First-principles data

Mg3 N2 [P6$_{3}$/mmc, hexagonal], -2.25% (0001) biaxial strain by HSE06 → strain normal to the (0001) plane 1.035 %
F [I4/m, tetragonal], under 0.5 GPa by DD-PBE0 → theoretical band gap 12.69 eV